Computed values

Sr2MgPt2In3 (No. 8) by r²SCAN -> bare Drude plasma energy 3.82 eV, lowest principal unscreened plasma frequency 3.08 eV, energy of the lowest plasmon mode 11.43 eV, plasmonic quality factor −ε1/ε2 at 633 nm 0.18, solar absorptance of an opaque sample 42 %, visible light transmission (VLT) through a 10 nm film 32 %
CaSc2Au4Al (R-3m) by r²SCAN -> bare Drude plasma energy 3.44 eV, lowest principal unscreened plasma frequency 3.37 eV, energy of the lowest plasmon mode 12.05 eV, plasmonic quality factor −ε1/ε2 at 633 nm 0.45, solar absorptance of an opaque sample 38 %, visible light transmission (VLT) through a 10 nm film 30 %
MgVFe4 (No. 216) by r²SCAN -> bare Drude plasma energy 3.92 eV, energy of the lowest plasmon mode 11.87 eV, plasmonic quality factor −ε1/ε2 at 633 nm 0.13, solar absorptance of an opaque sample 37 %, visible light transmission (VLT) through a 10 nm film 20 %, mean interband ε″ (800–2500 nm) 52
LaPtGa (Pnma) by r²SCAN -> bare Drude plasma energy 3.09 eV, lowest principal unscreened plasma frequency 2.74 eV, energy of the lowest plasmon mode 13.00 eV, plasmonic quality factor −ε1/ε2 at 633 nm 0.10, solar absorptance of an opaque sample 41 %, visible light transmission (VLT) through a 10 nm film 32 %
Ba3Mg7Al2 (No. 166) by r²SCAN -> bare Drude plasma energy 2.88 eV, energy of the lowest plasmon mode 9.65 eV, plasmonic quality factor −ε1/ε2 at 633 nm 0.43, solar absorptance of an opaque sample 33 %, visible light transmission (VLT) through a 10 nm film 27 %, hyperbolic spectral bandwidth Δ(ħω) 0.00 eV
MgAl4 (No. 71) by r²SCAN -> bare Drude plasma energy 10.44 eV, lowest principal unscreened plasma frequency 10.10 eV, energy of the lowest plasmon mode 14.95 eV, plasmonic quality factor −ε1/ε2 at 633 nm 1.8, solar absorptance of an opaque sample 11 %, visible light transmission (VLT) through a 10 nm film 9 %
YScNi2B2C2 (P4mm) by r²SCAN -> bare Drude plasma energy 3.31 eV, lowest principal unscreened plasma frequency 3.22 eV, energy of the lowest plasmon mode 13.30 eV, solar absorptance of an opaque sample 50 %, visible light transmission (VLT) through a 10 nm film 26 %, hyperbolic spectral bandwidth Δ(ħω) 0.00 eV
Pd8AsP2 (No. 12) by r²SCAN -> bare Drude plasma energy 3.91 eV, lowest principal unscreened plasma frequency 3.09 eV, energy of the lowest plasmon mode 17.05 eV, plasmonic quality factor −ε1/ε2 at 633 nm 0.17, solar absorptance of an opaque sample 43 %, visible light transmission (VLT) through a 10 nm film 28 %
CaLaMg2In2 (P-3m1) by r²SCAN -> bare Drude plasma energy 3.48 eV, lowest principal unscreened plasma frequency 3.19 eV, energy of the lowest plasmon mode 11.49 eV, plasmonic quality factor −ε1/ε2 at 633 nm 0.01, solar absorptance of an opaque sample 43 %, visible light transmission (VLT) through a 10 nm film 28 %
TaW (Cmme) by r²SCAN -> bare Drude plasma energy 7.14 eV, lowest principal unscreened plasma frequency 6.66 eV, plasmonic quality factor −ε1/ε2 at 633 nm 0.11, solar absorptance of an opaque sample 36 %, visible light transmission (VLT) through a 10 nm film 21 %, hyperbolic spectral bandwidth Δ(ħω) 0.00 eV
cerium arsenide (No. 225) by r2SCAN+rVV10 -> bare Drude plasma energy 1.72 eV, energy of the lowest plasmon mode 10.85 eV, solar absorptance of an opaque sample 65 %, visible light transmission (VLT) through a 10 nm film 39 %, mean interband ε″ (800–2500 nm) 5.6
TaRuPtCu (No. 216) by r²SCAN -> bare Drude plasma energy 2.77 eV, energy of the lowest plasmon mode 15.18 eV, solar absorptance of an opaque sample 43 %, visible light transmission (VLT) through a 10 nm film 20 %, mean interband ε″ (800–2500 nm) 42
RhIr7 (No. 225) by r²SCAN -> bare Drude plasma energy 10.05 eV, plasmonic quality factor −ε1/ε2 at 633 nm 0.63, solar absorptance of an opaque sample 20 %, visible light transmission (VLT) through a 10 nm film 9 %, mean interband ε″ (800–2500 nm) 49
Nb2Pd2Pt (No. 71) by r²SCAN -> bare Drude plasma energy 5.68 eV, lowest principal unscreened plasma frequency 3.61 eV, energy of the lowest plasmon mode 12.21 eV, solar absorptance of an opaque sample 38 %, visible light transmission (VLT) through a 10 nm film 20 %, hyperbolic spectral bandwidth Δ(ħω) 0.00 eV
ScHfPd2Al4 (Amm2) by r²SCAN -> bare Drude plasma energy 3.54 eV, lowest principal unscreened plasma frequency 1.73 eV, energy of the lowest plasmon mode 15.90 eV, plasmonic quality factor −ε1/ε2 at 633 nm 0.07, solar absorptance of an opaque sample 44 %, visible light transmission (VLT) through a 10 nm film 24 %
Mg2Rh4GaSi (No. 123) by r²SCAN -> bare Drude plasma energy 4.76 eV, lowest principal unscreened plasma frequency 4.69 eV, energy of the lowest plasmon mode 19.18 eV, solar absorptance of an opaque sample 46 %, visible light transmission (VLT) through a 10 nm film 27 %, hyperbolic spectral bandwidth Δ(ħω) 0.00 eV
MgTi2In3 (P4/mmm) by r²SCAN -> bare Drude plasma energy 3.28 eV, lowest principal unscreened plasma frequency 2.43 eV, energy of the lowest plasmon mode 13.25 eV, solar absorptance of an opaque sample 42 %, visible light transmission (VLT) through a 10 nm film 17 %, hyperbolic spectral bandwidth Δ(ħω) 0.00 eV
BaPt4Ge4 (No. 87) by r²SCAN -> bare Drude plasma energy 2.64 eV, lowest principal unscreened plasma frequency 2.52 eV, energy of the lowest plasmon mode 12.90 eV, solar absorptance of an opaque sample 51 %, visible light transmission (VLT) through a 10 nm film 21 %, hyperbolic spectral bandwidth Δ(ħω) 0.00 eV
BaZnGaGe2 (No. 119) by r²SCAN -> bare Drude plasma energy 4.23 eV, lowest principal unscreened plasma frequency 2.02 eV, energy of the lowest plasmon mode 12.43 eV, solar absorptance of an opaque sample 41 %, visible light transmission (VLT) through a 10 nm film 15 %, hyperbolic spectral bandwidth Δ(ħω) 0.13 eV
MgNiSn (No. 216) by r²SCAN -> bare Drude plasma energy 7.04 eV, energy of the lowest plasmon mode 14.30 eV, plasmonic quality factor −ε1/ε2 at 633 nm 0.77, solar absorptance of an opaque sample 31 %, visible light transmission (VLT) through a 10 nm film 44 %, mean interband ε″ (800–2500 nm) 17
ScCr2B2 (No. 139) by r²SCAN -> bare Drude plasma energy 4.40 eV, lowest principal unscreened plasma frequency 3.39 eV, energy of the lowest plasmon mode 12.10 eV, solar absorptance of an opaque sample 42 %, visible light transmission (VLT) through a 10 nm film 14 %, hyperbolic spectral bandwidth Δ(ħω) 0.00 eV
LaCuGa2 (No. 63) by r²SCAN -> bare Drude plasma energy 3.04 eV, lowest principal unscreened plasma frequency 2.78 eV, energy of the lowest plasmon mode 13.10 eV, solar absorptance of an opaque sample 41 %, visible light transmission (VLT) through a 10 nm film 17 %, hyperbolic spectral bandwidth Δ(ħω) 0.00 eV
ordered ScGa0.5Al1.5 (No. 69) by r²SCAN -> bare Drude plasma energy 4.33 eV, lowest principal unscreened plasma frequency 3.69 eV, energy of the lowest plasmon mode 15.04 eV, plasmonic quality factor −ε1/ε2 at 633 nm 0.01, solar absorptance of an opaque sample 43 %, visible light transmission (VLT) through a 10 nm film 24 %
Y2Sc4Ge3O2 (No. 139) by r²SCAN -> bare Drude plasma energy 2.10 eV, lowest principal unscreened plasma frequency 1.25 eV, energy of the lowest plasmon mode 15.28 eV, solar absorptance of an opaque sample 58 %, visible light transmission (VLT) through a 10 nm film 33 %, hyperbolic spectral bandwidth Δ(ħω) 0.00 eV